First-principles data

DFT-r2SCAN predicts that Co3In2O8 (C2/m) has a formation energy per atom of -1.5 eV per atom.
DFT-r2SCAN predicts that La3BeScS7 (P63) has a formation energy per atom of -2.2 eV per atom.
HSEsol predicts that Zn₁₆Si₁₆Sb₃₁O (C2) has a formation energy per atom of 0.0 eV per atom.
DFT-r2SCAN gives L12 PbPt₃ a formation energy per atom of -0.1 eV per atom.